Calculated properties

With PBEsol, we obtain for TiRhPtCu in Pmmm a V/N of 14 Å^3/atom.